DFT results

Crystal & System & Method & Remark & Result \\
\hline
amorphous InGaZnO4 of low density (5.24 g/cm³) & nearest metal to an H on metal at an O vacancy holding one H (charge -1; with two electrons trapped on metals) & HSE06 ΔSCF on r²SCAN geometries & not checked against measurements; a learned potential made the glass; without the cell's charged background, about 0.2 eV higher per unit of positive charge; some sites may ionize in a larger cell; some sites include a lasting rearrangement of the glass; most sites are probably less stable than at charge +1 & core-level Ga 2p binding-energy shift (relative to its element's mean in the defect-free film, mean over 15 sites where that is Ga) -0.04 eV; core-level Ga 2p binding-energy shift (relative to its element's mean in the defect-free film, lowest of 15 sites where that is Ga) -0.49 eV; core-level Ga 2p binding-energy shift (relative to its element's mean in the defect-free film, highest of 15 sites where that is Ga) 0.58 eV; core-level Ga 2p binding-energy shift (relative to its element's mean in the defect-free film, mean over the 12 sites where it's bonded to 3 O and 1 H) 0.01 eV; core-level Ga 2p binding-energy shift (relative to its element's mean in the defect-free film, mean over the 3 sites where it's bonded to 4 O and 1 H) -0.25 eV \\
amorphous Ga2O3 & Ga atom (neighbours O at 1.80, 1.87, 1.89 and 1.90 Å; nearest metal Ga at 2.94 Å; 2.37 Å from the defect) at interstitial H (charge +1; as a hydroxyl; nearest metals Ga at 2.4 Å, Ga at 2.6 Å, Ga at 2.6 Å, Ga at 3.1 Å and Ga at 3.4 Å) & LAK ΔSCF on r²SCAN geometries & not checked against measurements; a learned potential made the glass; includes a lasting rearrangement of the glass; without the cell's charged background, about 0.2 eV higher per unit of positive charge & core-level Ga 2p binding-energy shift (relative to its element's mean in the defect-free film) 0.43 eV \\
amorphous In-Ga-Zn-O (In:Ga:Zn = 2:2:1) & Ga atom (neighbours O at 1.82, 1.82 and 1.91 Å; H at 1.54 Å; nearest metal In at 3.01 Å; 1.54 Å from the defect) at interstitial H (charge -1; as H on metal; nearest metals Ga at 1.5 Å, Ga at 2.5 Å, In at 2.6 Å, In at 3.0 Å and In at 3.1 Å) & r²SCAN ΔSCF & not checked against measurements; a learned potential made the glass; usually not the lowest form at this charge; includes a lasting rearrangement of the glass; without the cell's charged background, about 0.2 eV higher per unit of positive charge & core-level Ga 2p binding-energy shift (relative to its element's mean in the defect-free film) -0.08 eV \\
amorphous In-Ga-Zn-O (In:Ga:Zn = 2:3:1) & Ga atom (with a share of the trapped electrons; neighbours O at 1.94, 2.01 and 2.05 Å; nearest metal In at 2.68 Å; 1.8 Å from the defect) at an O vacancy holding one H (charge -1; as H on metal; the missing O was bonded to 1 In and 2 Ga; nearest metals Ga at 1.8 Å, Ga at 1.8 Å, In at 2.1 Å, Ga at 3.6 Å and Ga at 3.6 Å) & LAK ΔSCF on r²SCAN geometries & not checked against measurements; a learned potential made the glass; it may ionize in a larger cell; metals trap two of the electrons, and in HSE06 such forms are almost never as stable as charge +1; without the cell's charged background, about 0.2 eV higher per unit of positive charge & core-level Ga 2p binding-energy shift (relative to its element's mean in the defect-free film) -0.53 eV \\